DFT results

## RuIn2 (P4/mmm)
r2SCAN meta-GGA results
θD from the mean sound velocity: 318.0 K

## hexagonal MgB₂
DFT (PBEsol) results
θD from the mean sound velocity: 1059 K
expt.: Debye temperature 920 K (calorimetric, effective value from 300 K specific heat)

## monoclinic Au₄Ag₂In₃ (C2/m, #12)
DFT (PBEsol) results
θD from the mean sound velocity: 157.0 K

## tetragonal Al₂SnS (I-42d, #122)
DFT (PBEsol) results
θD from the mean sound velocity: 306.6 K

## tetragonal ZnAt₂ (I-42d, #122)
HISS results
θD from the mean sound velocity: 87.20 K

## rhombohedral GaAl₃P₃As (R3m, #160), on the lattice of GaAl3P3Sb
HSE06 hybrid DFT results
θD from the mean sound velocity: 473.6 K

## orthorhombic Y₃Ni₃Sn (Cmcm, #63)
DFT (PBEsol) results
θD from the mean sound velocity: 257.7 K

## orthorhombic NbMo₅ (Cmmm, #65)
r2SCAN meta-GGA results
θD from the mean sound velocity: 446.1 K

## orthorhombic Ta₃Rh (Cmcm, #63)
DFT (PBEsol) results
θD from the mean sound velocity: 300.1 K

## cubic CrFe₂Al (F-43m, #216)
DFT (PBEsol) results
remark: doubtful
θD from the mean sound velocity: 514.7 K

## orthorhombic NbCrMo₄ (Cmmm, #65)
HSE06 hybrid DFT results
θD from the mean sound velocity: 470.9 K

## monoclinic Na₃CrH₆ (C2/m, #12)
DFT (PBEsol) results
θD from the mean sound velocity: 452.6 K

## orthorhombic VCu₃ (Pmmn, #59)
MACE-MPA-0 (machine-learned potential) results
θD from the mean sound velocity: 365.0 K

## rhombohedral RbRhS₂ (R3m, #160)
DFT (PBEsol) results
θD from the mean sound velocity: 325.3 K

## orthorhombic InB₆N₄As₃ (Imm2, #44)
PET-OMat-S (machine-learned potential) results
θD from the mean sound velocity: 690.6 K

## Ti2CoNiGe2 (Pmc21), on the lattice of Ti2CoIrGe2
r2SCAN meta-GGA results
θD from the mean sound velocity: 448.4 K

## Ru7Ga3 (C2/m)
DFT (PBEsol) results
θD from the mean sound velocity: 373.4 K

## tetragonal Hf₂VRu (P4/mmm, #123), on the lattice of Hf2TaRu
DFT (PBEsol) results
θD from the mean sound velocity: 300.8 K

## rhombohedral Sr₂AsBr (R-3m, #166)
BEEF-vdW results
θD from the mean sound velocity: 210.1 K

## Sc2O2Se (P-3m1)
DFT (PBEsol) results
θD from the mean sound velocity: 545.3 K

## KBaAs (P-62m)
r2SCAN meta-GGA results
θD from the mean sound velocity: 192.4 K

## RbKNaSb (P63mc)
SOGGA results
θD from the mean sound velocity: 173.3 K

## tetragonal Au₃Pd (I4/mmm, #139)
DFT (PBEsol) results
θD from the mean sound velocity: 179.0 K

## LiAg2PS4 (I-42m)
DFT (PBEsol) results
θD from the mean sound velocity: 236.7 K